| Formula | Space group | Functional | Density [g cm⁻³] | Cohesion energy [eV per atom] | lab value |
|---|---|---|---|---|---|
| cubic SiF4 | I-43m | r²SCAN | 2.24 | 5.02 | density 2.12 g/cm³ (cubic) |